Computed values

Ge(111):Cl (1 Cl per top Ge), etch step (*Ge)3GeCl + H2O(g) + H2O(g) → (*Ge)3Ge(OH) + HCl(g) + H2O(g) (H2O replacing Cl, with a second H2O as the proton's relay), 1.25 nm² supercell / r²SCAN+rVV10 / Ge-O distance at the transition state (a bond that the reaction forms) 1.79 Å / O-H distance at the transition state (a bond that the reaction forms) 0.98 Å / Cl-H distance at the transition state (a bond that the reaction forms) 1.38 Å / O-H distance at the transition state (a bond that the reaction breaks, shorter of two) 1.48 Å / O-H distance at the transition state (a bond that the reaction breaks, longer of two) 1.83 Å / scissile Ge–Cl bond length in the transition structure 3.48 Å